Computed values

compound & symmetry & method & volume [Å³ per atom] \\
\hline
Ga4InIr3Sr2 & P-4m2 & r²SCAN & 20.0 \\
S8YbZr4 & R-3m & r²SCAN & 22.8 \\
Cu4Pt3 & R-3 & r²SCAN & 13.1 \\
Cu5FeGa2 & P4/mmm & r²SCAN & 12.2 \\
CsGa2PaBr8 & P-1 & r2SCAN+rVV10 & 35.5 \\
ordered TiNiPdIn0.5Al0.5 & P-4m2 & r²SCAN & 14.5 \\
Al5Sr & P6/mmm & r²SCAN & 20.7 \\
IrLa6Pd3 & P21/c & r²SCAN & 30.3 \\
CaO3Rh & P21/m & r²SCAN & 11.2 \\
CuGeSc & P63mc & r²SCAN & 16.3 \\
Ag2PdY & Cmcm & r²SCAN & 20.0 \\
Ag2Se4Te3 & C2/c & r2SCAN+rVV10 & 27.7 \\
Bi(SO4)(OH) & P21/c & r²SCAN & 11.6 \\
CuLaSb & P-6m2 & r²SCAN & 24.9 \\
GaIn5S6 & P21/m & r²SCAN & 25.1 \\
YSc2SnC & P4/mmm & r²SCAN & 20.2 \\
Ag2InMgTe4 & I-4 & r2SCAN+rVV10 & 32.7 \\
BaS2Zn & Pnma & r2SCAN+rVV10 & 25.7 \\
Ag2Al2Y & I4/mmm & r²SCAN & 19.9 \\
ordered MgAuSb0.5As0.5 & Pm & r²SCAN & 21.4 \\
AlPt9Ti2 & P4/mmm & r²SCAN & 14.9 \\
K6GaAs3 & P21/m & r2SCAN+rVV10 & 30.4 \\
Sr2PaO4 & Pbam & r²SCAN & 16.6 \\
NaMg3Al6Si6O18(BO3)3(OH)4 & R3m & r²SCAN & 9.8 \\